Simulation summary

Q: What does r²SCAN+rVV10 give for wurtzite AlN with Ca on 8.33% of the cation sites and Zr on 8.33% of the cation sites ((0001) film at -2% biaxial strain, one quasi-random Al40Ca4Zr4N48 cell) (remark: not checked against measurements)?
A: The κ⊥ (static, perpendicular to c, fixed strain) is 8.81 and the static dielectric constant along c at fixed strain is 10.77.

Task: estimate the PBEsol result for wurtzite GaN with Ca on 16.7% of the cation sites and Hf on 16.7% of the cation sites (stress-free, one quasi-random Ga32Ca8Hf8N48 cell) (remark: not checked against measurements).
Answer: κ⊥ (static, perpendicular to c, fixed strain) 11.68 and static dielectric constant along c at fixed strain 14.26